DFT results

crystal  space group  method  result
KAgMoCl6  P-31c  r2SCAN+U+rVV10  nearest neighbours (Mo–Cl) 2.41 Å; nearest neighbours (Ag–Cl) 2.72 Å; nearest neighbours (K–Cl) 3.05 Å
hexagonal Al$_{3}$Ca$_{3}$Si$_{2}$Zn  P$\bar{6}$2m  r2SCAN  quadrupole coupling size (Zn) 0.322 MHz; highest NQR line (Zn) 0.096 MHz; field gradient Vzz (Al) 0.31 ×10²¹ V/m²; field gradient's asymmetry (Al) 0.49; quadrupole coupling size (Al) 1.09 MHz; highest NQR line (Al) 0.312 MHz
WMnRh6  P4/mmm  r2SCAN  interband ε2 (0.5 eV) 83; interband ε2 (0.75 eV) 60; interband ε2 (1 eV) 56; interband ε2 (1.25 eV) 55; interband ε2 (1.5 eV) 46; interband ε2 (2 eV) 50
orthorhombic H$_{4}$SeSi  Amm2  r2SCAN+rVV10  energy above hull 18 meV/atom; cohesive energy 2.93 eV/atom; density 1.94 g/cm³
orthorhombic Ir$_{5}$Y$_{6}$Zn  Immm  r2SCAN  volume 20 Å³ per atom
trigonal HfPoS  P3m1  r2SCAN+rVV10  unscreened plasma energy of free electrons 1.94 eV; least unscreened plasma energy over polarisations 0.46 eV; lowest plasmon 0.51 eV; width of clear window above plasmon 0.15 eV; sunlight absorbed by an opaque piece 58 %; daylight through a 10 nm film 58 %
tetragonal AlNbTa$_{2}$  P4/mmm  r2SCAN  elastic constant (C11) 265 GPa; elastic constant (C12) 136 GPa; elastic constant (C13) 148 GPa; elastic constant (C33) 235 GPa; elastic constant (C44) 131 GPa; elastic constant (C66) 46.7 GPa
rhombohedral Fe$_{3}$Sb$_{12}$Zn  R$\bar{3}$  r2SCAN  electrons per atom (filled shells, Sb 5p) 3.3; band centre from the Fermi level (filled shells, Sb 5p) -3.17 eV
tetragonal AlNi$_{6}$Zr  P4/mmm  r2SCAN  nearest neighbours (Ni–Al) 2.47 Å; nearest neighbours (Ni–Ni) 2.47 Å; nearest neighbours (Zr–Ni) 2.59 Å
hexagonal CFKMnO$_{3}$  P$\bar{6}$c2  r2SCAN+U  net magnetic moment 0.0 μB per atom
orthorhombic Ba$_{2}$CoCsO$_{4}$  Cmcm  r2SCAN+U  net magnetic moment 0.0 μB per atom
orthorhombic Br$_{2}$ClMnNa  Cmcm  r2SCAN+U+rVV10  energy above hull 20 meV/atom; density 3.78 g/cm³